First-principles data

formula & space group & method & bulk elastic modulus [GPa] \\
\hline
CdCN2 & I-42d & PET-OMat-S (machine-learned potential) & 47 \\
tetragonal ZnPdZr2 & P4/mmm & DFT-PBEsol & 135 \\